Calculated properties

Co₃B [Pnma], dilute Si impurity by r2SCAN (remark: it replaces Co) -> heat of solution ΔH_sol at the solubility limit 0.87 eV, solute relaxation volume -0.4 Å³ per solute atom
BaMg₂Pt(100) [Cmcm], outermost layer BaMg₂Pt, subsurface BaMg₂Pt by r2SCAN -> outward shift δz of outer Mg atoms with respect to mid-slab -0.03 Å, outward shift δz of outer Pt atoms with respect to mid-slab -0.30 Å, outward shift δz of outer Ba atoms with respect to mid-slab -0.01 Å